Simulation summary

formula & system & method & remark & initial mean ICOHP of intact Hf–O backbonds, surface Hf later bonded to 1 added Cl [eV] & post-modification mean ICOHP of surviving back bonds to O at surface Hf bonded to 1 added Cl [eV] \\
\hline
OH-terminated a-HfO$_{2}$ (6.7 OH/nm² before exposure) after taking up 3.3 HCl/nm² & periodic surface cell, 1.20 nm² in area & r2SCAN+rVV10 & a rebuilt layer, which a real surface needn't reach; from a provisional projection; one patch of a glass that a learned potential made & -4.57 & -4.46 \\